Computed values

* C10H8O4 in P-1: r²SCAN+rVV10 energy of formation -0.32 eV/atom
* Rb2NaUSe4 in P2/m: r²SCAN+rVV10 mean Bader basin volume (Rb) 28.8 Å³, mean Bader basin volume (Na) 9.6 Å³, mean Bader basin volume (U) 20.2 Å³, mean Bader basin volume (Se) 39.5 Å³
* Na2SrNpO4 in P2/m: r2SCAN energy of formation -2.71 eV/atom
* LiLaNp2O8 in Cmmm: r2SCAN energy above hull 55 meV/atom, cohesive energy 6.15 eV/atom, density 7.03 g/cm³, formation energy with spin-orbit coupling -3.115 eV/atom